* ZnSm2Y (P4mm), on the lattice of MgSm2Y: PBEsol mean nearest-neighbour (NN) spacing 3.258 Å, average of the 12 shortest interatomic distances from the Zn site 3.326 Å
* orthorhombic Ca2Au3Ga (Pmm2, #25), lattice parameters set to Ba2Au3Ga values: PBEsol mean nearest-neighbour (NN) spacing 2.869 Å, average of the 12 shortest interatomic distances from the Ca site 3.452 Å
* orthorhombic ScPdAg (Cmcm, #63), under +1.5% shear between [010] and [100]: r2SCAN mean nearest-neighbour (NN) spacing 2.794 Å, distance from silver to the closest atom in its first coordination shell 2.796 Å, first-shell Ag bond distance (max.) 3.502 Å
* rhombohedral Pt2NiCuAl2 (R3m, #160), under +4.5% shear between [1-100] and [11-20]: r2SCAN mean nearest-neighbour (NN) spacing 2.470 Å, distance from aluminum to the closest atom in its first coordination shell 2.452 Å, first-shell Al bond distance (max.) 2.545 Å